## AlAs3BGaInN (No. 1)
DFT-PBEsol results
bulk modulus B: 93 GPa

## barium trisulfide (No. 63)
PET-OMAD-S (machine-learned potential) results
bulk modulus B: 23 GPa

## GeP8Si5 (No. 9)
PET-MAD-S 1.6 (machine-learned potential) results
bulk modulus B: 63 GPa

## AgPdTi6 (No. 200)
PET-OMAD-S (machine-learned potential) results
bulk modulus B: 126 GPa

## As4Ga4HgSe (No. 160)
PET-OMAD-S+D3(BJ) (machine-learned potential) results
bulk modulus B: 66 GPa

## NbMo3 (Immm)
DFT-HSE06 results
bulk modulus B: 261 GPa

## Hf2MoAu (P4/mmm)
PET-MAD-S 1.6 (machine-learned potential) results
bulk modulus B: 139 GPa

## RbTe4TlY2 (No. 187)
PET-OMat-S (machine-learned potential) results
bulk modulus B: 28 GPa

## LaAgN (P4/nmm)
DFT-PBEsol results
bulk modulus B: 102 GPa

## Zr4NiCu (P4/mmm)
EAM (force field) results
bulk modulus B: 111 GPa

## In2PdY3 (No. 164)
DFT-HSE06 results
bulk modulus B: 70 GPa

## MgPtRhSc (No. 216)
DFT-r2SCAN results
bulk modulus B: 144 GPa

## AuIn4Ni3 (No. 229)
MACE-MPA-0 (machine-learned potential) results
bulk modulus B: 105 GPa

## IrMgNbRu (No. 216)
DFT (LDA) results
bulk modulus B: 236 GPa

## Ru2Ti3Zn (No. 123)
DFT-PBEsol results
bulk modulus B: 187 GPa

## In4GaAs2Sb3 (R3m)
DFT-PBEsol results
bulk modulus B: 48 GPa

## NbO10V3 (No. 1)
DFT-PBEsol results
bulk modulus B: 14 GPa

## Co4RhTa3 (No. 65)
DFT-PBEsol results
bulk modulus B: 259 GPa

## In4Ga2As3PSb2 (P1)
DFT-PBEsol results
bulk modulus B: 55 GPa

## TaNbPt (Fmmm)
DFT-PBEsol results
bulk modulus B: 241 GPa

## Al5As2In3P6 (No. 160)
DFT-PBEsol results
bulk modulus B: 75 GPa

## B2 InPd
DFT-r2SCAN results
bulk modulus B: 133 GPa

## AgSSeY (No. 160)
DFT-PBEsol results
bulk modulus B: 73 GPa

## HgMg2N2 (No. 12)
SevenNet-l3i5 (machine-learned potential) results
bulk modulus B: 77 GPa

## C3Mo2TiZr3 (No. 156)
MACE-MPA-0 (machine-learned potential) results
bulk modulus B: 148 GPa

## BeHg3Te4 (No. 121)
DFT-r2SCAN results
bulk modulus B: 44 GPa

## Ga2InN5Sc2 (No. 12)
DFT-PBEsol results
bulk modulus B: 201 GPa

## Hg2S3Se2TeZn4 (No. 5)
DFT-PBEsol results
bulk modulus B: 62 GPa

## CsSScSe (No. 160)
DFT-PBEsol results
bulk modulus B: 46 GPa

## Ge2Te2TiZr (No. 99)
DFT-PBEsol results
bulk modulus B: 100 GPa

## CsTlIn2Cl4 (P2/m)
DFT-PBEsol results
bulk modulus B: 21 GPa

## CuGaHg2STe3 (No. 1)
DFT-PBEsol results
bulk modulus B: 52 GPa